First-principles data

Formula & Case & Method & Remark & Zn 2p binding energy relative to the average for zinc in the defect-free film [eV] \\
\hline
low-density amorphous InGaZnO₄ (4.75 g/cm³) & Zn atom (neighbours O at 1.91, 1.91 and 2.08 Å; H at 1.68 Å; nearest metal Ga at 3.12 Å; 1.68 Å from the defect) at interstitial H (charge -1; as H on metal; nearest metals Zn at 1.7 Å, In at 1.9 Å, In at 3.4 Å, Zn at 3.5 Å and Ga at 3.5 Å) & LAK ΔSCF on r²SCAN geometries & not checked against measurements; a learned potential made the glass; usually not the lowest form at this charge; includes a lasting rearrangement of the glass; without the cell's charged background, about 0.2 eV higher per unit of positive charge & -0.67 \\